Computed values

When Ag1 Pd1 Y2 (P4/mmm) is calculated with HSE06 hybrid DFT (remark: doubtful: it includes the strain energy of another functional's geometry), the enthalpy of formation is -0.7 eV per atom.
We ran r2SCAN+D3(BJ) on CoAsO4 (C2/m) and found that its electron effective mass is 1.12 mₑ.